Computed values

[r²SCAN ΔSCF on r²SCAN+rVV10 geometries] a-SiO2 with OH coverage of 4.1 nm⁻², C atom (in C16H41HfN4; bonded to 2 H, N and C; C-N 1.49 Å, C-C 1.51 Å; one of 3 alike) of reacted Hf(NEt2)4 (turned into C16H41HfN4 (with H from the slab, on O)), at a coverage of 0.34/nm² (remark: its lab check passed, but had no case like this; one small patch, and a learned potential made the glass; the surface is metastable, as it has a lower form; other products may be lower): core-level C 1s binding energy (from the vacuum level of the adsorbate-free surface, calibrated to one measured line) = 291.50 eV
[rev-vdW-DF2] (111) cubic nickel silicide NiSi2 surface (No. 225), outer planes as cut: Si/Si/Ni/Si at depths of 0.0/1.6/2.4/3.1 Å (remark: not checked against measurements): work function = 5.20 eV; vs expt.: NiSi2 (Fm-3m): work function 5.03 eV
[PBEsol ΔSCF on r²SCAN+rVV10 geometries] RuAl(110) (clean surface), surface Ru atom (bonded to 6 Al and 4 Ru, and to N and Sn of the adsorbate; 0.2 Å above the adsorbate-free surface's top heavy atom; one of 2 alike) beside intact adsorbed Sn(NMe2)4, at a coverage of 1.00/nm² (remark: its lab check passed, but had no case like this; partly dissociated, with a bond stretched by over 18%; its calibration, in a metal, may not carry over; at best metastable, as a reacted form is lower): core-level Ru 3d5/2 binding energy (from the Fermi level, calibrated to one measured line) = 279.11 eV
[ωB97M-V//PBE0-D3(BJ)] gas-phase reaction Bi(OtBu)3 → Bi(OH)(OtBu)2 + Me2C=CH2 (remark: not checked against measurements): reaction enthalpy at 298 K = 60.6 kJ/mol, Gibbs energy of reaction at 298 K and 1 bar = 3 kJ/mol, Gibbs energy of reaction at 500 K and 1 bar = -38 kJ/mol, Gibbs energy of reaction at 700 K and 1 bar = -80 kJ/mol
[LAK on r²SCAN geometries] low-density a-InGaZnO4 (ρ = 5.53 g/cm³), O atom (bonded to 2 In and 1 Ga at 1.88 to 2.13 Å), pristine, quenched model 4 (remark: such values missed their lab check; a learned potential made the glass): quadrupole coupling C_Q of ¹⁷O = 4.10 MHz
[PBEsol ΔSCF on r²SCAN+rVV10 geometries] a-Al2O3 with OH coverage of 7.2 nm⁻², surface O atom (bonded to 2 Al; accepting an H bond from N; 2.4 Å below the adsorbate-free surface's top heavy atom) beside reacted W(NtBu)2(NMe2)2 (turned into C12H31N4W (with H from the slab, on O)), at a coverage of 0.45/nm² (remark: its lab check passed, but had no case like this; one small patch, and a learned potential made the glass; the surface is metastable, as it has a lower form; other products may be lower): core-level O 1s binding energy (from the vacuum level of the adsorbate-free surface, calibrated to one measured line) = 535.45 eV, core-level O 1s binding-energy shift (relative to the substrate's own line) = -0.59 eV
[ωB97X-D3(BJ)] gas-phase reaction Hf(MeCp)2(CH3)2 + B(OH)(OSiH3)2 → Hf(OB(OSiH3)2)(MeCp)(CH3)2 + MeCpH, second reactant: a molecular model of boron's hydroxyl; surface modeled: silica; MeCpH: 1-methylcyclopentadiene: reaction entropy at 298 K and 1 bar = 21.8 J/(mol K), zero-point contribution to the reaction enthalpy = -9.8 kJ/mol
[r²SCAN+rVV10//rev-vdW-DF2] PhEt adsorbed on Ru(10-11), PhEt: ethylbenzene (remark: the same calculation in rev-vdW-DF2 missed its lab check on binding energies): harmonic free energy of adsorption at 10 Pa (200 °C) = -1.90 eV, harmonic free energy of adsorption at 10 Pa (300 °C) = -1.60 eV, harmonic free energy of adsorption at 10 Pa (400 °C) = -1.30 eV
[DFT-LDA] rutile TiO2 with 1 Al for Ti and 1 F for O in 8 formula units, lowest arrangement found, (110) film at +2% biaxial strain, space group P1, the ideal rutile cell's axes a ≤ b, single domain at 0 K and fixed strain (remark: the same calculation in r2SCAN+rVV10 missed its lab check; the cell is polar, so this may be a frozen ferroelectric's response; undoped rutile TiO2 comes out much too soft): mean static permittivity = 176, static permittivity normal to the film = 71.7, static permittivity along a = 176, static permittivity along b = 166, static permittivity along c = 185
[HSE06 (relaxed in HSE06)] an interstitial O2 molecule in amorphous In-Ga-Zn oxide (In:Ga:Zn = 10:1:1), at a site beside a void where it rests at charge 0 as a triplet O2 molecule, with O bonded to Zn at 2.32 Å, and O bonded to no metal, Fermi level at the conduction band minimum, against O2 gas (remark: a learned potential made the glass; not checked against measurements, and a related check on crystals missed; without dispersion; one site in one model): formation energy (charge 0) = 0.59 eV, formation energy (charge -2) = 0.24 eV
[rev-vdW-DF2] subsurface interstitial H under the Al-terminated Al3Ta(110) surface, 1.4 H atoms/nm², most stable site up to 2.15 Å deep: height of H above the clean surface's top atoms = -1.47 Å, distance from H to the nearest Ta = 1.82 Å, distance from H to the nearest Al = 1.91 Å, Bader charge of H = -1.04 e
[DFT (r2SCAN)] ferroelectric LiTaO3, Y dopant on a Li site: unpaired electrons (charge +2) = 0.0, unpaired electrons (charge +1) = 1
[HSE06 on r²SCAN geometries] amorphous InGaZnO_x (In/Ga/Zn molar ratio 3/1/2), In atom (with a share of the trapped electrons; neighbours O at 2.13, 2.13, 2.22, 2.52 and 2.63 Å; nearest metal In at 3.15 Å; 1.77 Å from the defect) at an O vacancy (charge 0; the missing O was bonded to 3 In; nearest metals In at 1.8 Å, In at 1.8 Å, In at 2.1 Å, Ga at 3.6 Å and Zn at 3.7 Å) (remark: such values missed their lab check, which had only other elements; a learned potential made the glass): quadrupole coupling C_Q of ¹¹⁵In = 189 MHz, field-gradient asymmetry η = 0.72
[a collision-limit estimate on ωB97M(2)//PBE0-D3(BJ)] the gas-phase reaction SiH3(Me-amd) → SiH3 + Me-amd, Me-amd: N,N'-dimethylacetamidinato (remark: not checked against measurements): log10 of an upper bound on the high-pressure rate constant in s⁻¹ (200 °C) = -24.2, log10 of an upper bound on the high-pressure rate constant in s⁻¹ (300 °C) = -16.7, log10 of an upper bound on the high-pressure rate constant in s⁻¹ (400 °C) = -11.4
[DLPNO-CCSD(T)/CBS//B3LYP-D4 plus ωB97M-V/SMD solvation with no outer waters and a literature proton hydration energy] acid dissociation [Sn(H2PO4)(H2O)4]⁺(aq) ⇌ [Sn(HPO4)(H2O)3](aq) + H2O + H⁺(aq), ligand, in any protonation state: phosphate (remark: the same calculation in ωB97M-V/SMD missed its lab check; the method's mean absolute error on like measurements is 4.4 log units): pKa at 25 °C = -0.5
[RPBE//rev-vdW-DF2] dissociation of Si3H8* into SiH3SiHSiH3* and H* on the Si-terminated (112) surface of tetragonal MoSi2 precovered with 16.9 Si/nm², slab area 1.24 × 10⁻¹⁴ cm² per cell (remark: not checked against measurements; the surface itself rearranges; the layer rearranges into a lower form than its reference; the layer has a lower arrangement that the search missed): reaction energy (each species adsorbed separately) = -1.26 eV